- TlBiTe2(11-20) in No. 166, 11.2 Å film: DFT (PBEsol) mean nearest-neighbour distance 3.098 angstrom, separation of the film's two opposite outermost atomic planes 8.984 angstrom, smallest interatomic separation 2.972 angstrom
- Mg3La(110) in No. 225, 10.5 Å film: r2SCAN meta-GGA (remark: doubtful: it includes the strain energy of another functional's geometry) specific surface energy 0.92 J/m^2
- Ga3Al2InN3P3 in P31m, neutral P vacancy (next to 1 Al and 3 Ga), 36-atom cell: DFT (PBE) mean outward NN displacement Δr around the defect -0.088 angstrom, maximum displacement of a host atom from its unrelaxed position 0.401 angstrom
- Sn in Fm-3m: BLYP calculated energy gap 0.00 eV [lab value: Sn (α (gray tin), Fd-3m): band gap 0.0 eV (zero-gap)]
- ScLaBiAlO6 in No. 146: r2SCAN meta-GGA (remark: doubtful: it includes the strain energy of another functional's geometry) excess enthalpy over a mechanical mixture of R3 ScBi2AlO6 and R3 ScLa2AlO6 9.948 meV atom⁻¹
- PdS2 in No. 61: PBE+D3(BJ) (remark: doubtful) D(E) averaged from about 0.4 eV below to about 0.4 eV above EF 0.200 states/eV per atom
- FeRhGe in No. 189: rev-vdW-DF2 D(E) averaged from about 0.4 eV below to about 0.4 eV above EF 0.890 states/eV per atom, spin polarization near the Fermi level -62.81 %, maximum atom-resolved spin moment 2.664 μB
- PbAl2HfO6(11-20) in No. 164, 7.0 Å film: DFT (PBEsol) electron affinity 2.99 eV
- VPBr in P63mc: PBE+D3(BJ) mean atomic volume 18.1 Å^3/atom
- GaAl3O6 in Cm, neutral O vacancy (site 2 of 6), 30-atom cell: DFT (PBE) mean outward NN displacement Δr around the defect -0.148 angstrom, maximum displacement of a host atom from its unrelaxed position 0.497 angstrom
- CaHBr in No. 129, 2D form, 1 layer: HSE06@PBE electron affinity 1.89 eV
- GeSiN2O(100) in No. 4, 9.6 Å film: DFT (PBEsol) mean nearest-neighbour distance 1.683 angstrom, separation of the film's two opposite outermost atomic planes 8.074 angstrom, smallest interatomic separation 1.606 angstrom
- anatase HfO2 in I41/amd, (001) surface, 7.9 Å film: r2SCAN meta-GGA electron affinity 1.99 eV [lab value: HfO2 (phase not stated): electron affinity 2.5 eV]
- Ti5C2N3 in No. 12: optB88-vdW D(E) averaged from about 0.2 eV below to about 0.2 eV above EF 0.344 states/eV per atom
- Al2O3 in R3m, (11-20) surface, 7.5 Å film: DFT-LDA calculated Eg (direct) 3.333 eV [lab value: bulk Al2O3 (corundum, R-3c): band gap 9.1 eV (300 K, normal-incidence specular reflectance)]
- Mg2ZnO3 in P-3m1, Bi substituting for Mg, 1 in 8: r2SCAN meta-GGA calculated widest band gap in the vicinity of the Fermi level 2.160 eV, calculated HOMO-LUMO energy gap ΔEHL 0.000 eV
- anhydrite (CaSO4) in No. 63, neutral oxygen vacancy (VO) (site 1 of 2), 48-atom cell: HSEsol calculated widest band gap in the vicinity of the Fermi level 6.984 eV, calculated HOMO-LUMO energy gap ΔEHL 6.984 eV
- rock-salt NaCl in Fm-3m: r2SCANh calculated energy gap 6.51 eV [lab value: band gap 8.5 eV (NaCl structure, approximate value)]
- Hf3C2N in C2/m, (100) surface, 6.8 Å film: DFT (PBEsol) mean nearest-neighbour distance 2.238 angstrom, separation of the film's two opposite outermost atomic planes 4.657 angstrom, smallest interatomic separation 2.189 angstrom
- LiNiAl2(110) in No. 225, 4.2 Å film: DFT (PBE) D(E) averaged from about 0.2 eV below to about 0.2 eV above EF 0.376 states/eV per atom
- VSnS4, sheet: WC D(E) averaged from about 0.4 eV below to about 0.4 eV above EF 0.501 states/eV per atom, spin polarization near the Fermi level 48.53 %, maximum atom-resolved spin moment 0.705 μB
- ordered W0.5Mo0.5N in No. 156, sulfur dopant on a nitrogen site (SN) (site 1 of 8), 12.5% S: r2SCAN meta-GGA D(E) averaged from about 0.4 eV below to about 0.4 eV above EF 0.448 states/eV per atom
- ordered Sn0.25Si1.25Ge0.5C in No. 156, neutral silicon-on-germanium antisite (SiGe) (3-fold site), 36-atom cell: PBE+D3(BJ) D(E) averaged from about 0.4 eV below to about 0.4 eV above EF 0.163 states/eV per atom
- trigonal Te(0001), 4.0 Å film: SevenNet-0+D3(BJ) (machine-learned potential) (remark: doubtful) specific surface energy 0.30 J/m^2